DFT results

Crystal; Space group; Case; Functional; Remark; Net spin on the atom (in its Voronoi cell) [electrons]
4H-SiC; No. 186; Moᵢ, 4H polytype, charge +2, spin 1, about Cs symmetry, nucleus: C with 4 Si at 1.85 to 1.89 Å, 4.02 Å from the atom with the most spin, mean of 2 alike; r2SCAN on HSE06 geometries; the ground state is unsure; 0.018
m-HfO₂; -; Sr_Hf–Nb_Hf center, charge -2, spin 1/2, about C1 symmetry, nucleus: Hf with 7 O at 2.04 to 2.25 Å, 3.55 Å from the atom with the most spin; PBEsol on HSE06 geometries; -; 0.003